We ran r²SCAN+rVV10 on Sc(SCN)S [P21/m] (remark: without LO-TO splitting) and found that its highest Γ-point phonon frequency is 1990 1/cm.
When Li2BAsO4 [Cc, monoclinic] (gap: HSE06, wavelength: 589, thickness: 500) is calculated with an independent-particle absorption spectrum (r²SCAN, shifted to HSE06's gap), the computed blueshift of the optical absorption onset from the electronic band gap is 0.13 eV, the polarization anisotropy of the absorption onset is 0.06 eV, the absorption coefficient at 589 nm is 0.00 per μm, the theoretical maximum solar cell efficiency for a film 500 nm thick is 0.0 %, the 589 nm refractive index is 1.63 and the birefringence at 589 nm is 0.109.
When RbCl3 [R-3m] is calculated with G0W0 with spin-orbit coupling, the computed band-gap energy is 5.32 eV.
We ran r²SCAN+rVV10 on PbCl2 [Fm-3m, cubic] and found that its net magnetization is 0.00 Bohr magnetons per atom.
We ran vdW-DF2 on BrCl [Cmcm, orthorhombic] and found that its atomic volume is 31.7 A^3/atom.
We ran a learned potential, Reuss's bound at 300 K, on a structure that the potential relaxed and DFT didn't on Ir3Zr5H [P63/mcm, hexagonal] and found that its MLFF Reuss bound on the bulk modulus at T = 300 K is 171.3 GPa.
When Mn2BiLaO6 [R3, rhombohedral] is calculated with DFT (r2SCAN), the atomic volume is 12.1 A^3/atom.
We ran r²SCAN+rVV10 on SnPbTe4 [P-3m1, trigonal] and found that its atomic volume is 32.8 A^3/atom.